Simulation summary

| Crystal | Symmetry | System | Functional | Remark | Result |
|---|---|---|---|---|---|
| Mo atom dissolved interstitially in amorphous Hf2Si2O5N2 | - | charge state +5, averaged over the lowest-energy site in each cell | DFT-r2SCAN | a learned potential made the glass | Bader charge of Mo 2.35 e; net spin magnetization 1 μB |
| IrSi | Pnma | Mo migration by the vacancy mechanism, on Ir's site, paired with a vacancy of Ir, axes b < a < c | DFT-r2SCAN | - | Bader atomic charge of molybdenum in the transition-state configuration 0.41 e; magnetic moment of Mo at the transition state 0 μB; relaxation volume at the saddle point 0.3 Å³; d_min(Mo-Si) at the TS 2.33 Å; d_min(Mo-Ir) at the TS 2.85 Å |
| Mo atom dissolved interstitially in amorphous La2Si2O7 | - | charge state +4, averaged over cells | DFT-r2SCAN | a learned potential made the glass; a saddle is unconfirmed | Bader charge of Mo at the highest-energy point of the migration path 2.21 e; total spin magnetic moment at the top of the migration barrier 2 μB; Mo nearest-neighbor distance at the top of the migration barrier 1.89 Å; elastic strain energy of the glass network at the migration transition state 13.60 eV |
| bare Mo(110) | - | surface Mo atom (bonded to 10 Mo, and to Ti and Br of the adsorbate; level with the adsorbate-free surface's top heavy atom; one of 4 alike) beside reacted TiBr4 (split into Br2Ti (on Mo) and 2 × Br (on Mo)), coverage 0.89 per nm² | r2SCAN on r2SCAN+rVV10 geometries | other products may be lower | Bader atomic charge q(Mo) in the electronic ground state -0.02 e; final-state Bader charge of Mo, including the core-hole charge -0.47 e; range of initial-state Mo 3d5/2 core-level shifts among like atoms (max − min) 0.29 eV |
| Mo atom added to borophosphosilicate glass (3 B : 2 P : 14 Si) | - | charge state +3, averaged over the lowest-energy site in each cell | DFT-r2SCAN | the glass is a bond-switching model | Bader charge of Mo 2.01 e; net spin magnetization 3 μB |